Within DFT-PBEsol, Ag$_{Au}$ in rhombohedral palladium gold bismuth antimonide Pd$_3$AuBi$_6$Sb$_2$ [R$\bar{3}$] (1 in 4) is found to have a D(E) averaged from about 0.4 eV below to about 0.4 eV above E$_F$ of 0.444 states/eV per atom. The (111) surface of Cs2ThI6 [Fm-3m] (20.6 Å film) was studied in DFT-PBEsol, where its EA equals 2.80 eV. Within DFT-PBEsol, Mg$_{Mn}$ in tetragonal MnIr$_4$Ga$_3$ intermetallic [I4/mmm] (1 in 4) is found to have a D(E) averaged from about 0.4 eV below to about 0.4 eV above E$_F$ of 0.304 states/eV per atom, a near-E$_F$ spin polarization of 50.66 %, a total spin magnetic moment of the cell of 13.11 Bohr magnetons and a maximum spin magnetic moment on a single atom of 3.583 Bohr magnetons. Within DFT-r2SCAN, F$_{i}^{0}$ in trigonal actinium iridium cobalt oxide AcIrCoO$_6$ [P312] (27-atom cell, from the pure elements) (remark: doubtful: it includes the strain energy of another functional's geometry) is found to have a formation energy of -0.97 eV. The (11-20) surface of BaSnO3 [R-3] (8.5 Å film) was studied in AM05, where its VBM depth below vacuum equals 4.94 eV. Measurements on BaSnO3 (Pm-3m) find an ionisation energy of 7.01 eV. W$_{Ta}$ (site 2 of 2) in tetragonal Ti$_3$Ta$_2$NbRu$_6$ intermetallic [P4mm] (1 in 4) was studied in TM (remark: doubtful: it includes the strain energy of another functional's geometry), where its substitution energy equals 1.33 eV. Within DFT-r2SCAN, Bi$_{Si}$ (9-fold site) in h-ScRuSi (1 in 9) is found to have a substitution energy of 1.84 eV. Va$_{Ge}^{0}$ (site 3 of 3) in monoclinic SnGe$_5$Te$_6$ [Pm] (24-atom cell) was studied in DFT-r2SCAN, where its computed width of the largest electronic gap close to E$_F$ equals 0.642 eV and its computed occupied-unoccupied gap equals 0.000 eV. The (11-20) surface of AgMnSe2 [R3m] (3.7 Å film) was studied in HISS (remark: not the ground state), where its maximum spin magnetic moment on a single atom equals 4.114 Bohr magnetons. Within DFT-PBEsol, triclinic ordered CsLiSe$_{0.5}$S$_{0.5}$ [P$\bar{1}$] (remark: doubtful: it relaxed to a cell whose proportions differ from the given one's by over 8%) is found to have a harmonic average of the effective mass of holes over crystal directions of 1.244 m0 and an E$_{mix}$ (ref. CsLiSe and CsLiS, both Cmcm) of 1.246 meV atom⁻¹. Ti substituting for Bi in GeBi2Se4 [R-3m] (1 in 8) was studied in r²SCAN+rVV10 (remark: doubtful), where its unit-cell parameter c equals 38.90 Å. tetragonal strontium ruthenium antimonide SrRuSb$_2$(100) surface [P4/nmm] (10.9 Å film) was studied in r²SCAN+D3(BJ)-ATM, where its D(E) averaged from about 0.2 eV below to about 0.2 eV above E$_F$ equals 0.686 states/eV per atom.